Simulation summary

We ran GGA-PBEsol on Zn4Sn2S3Se3 [Cm] and found that its formation energy is -0.50 eV per atom.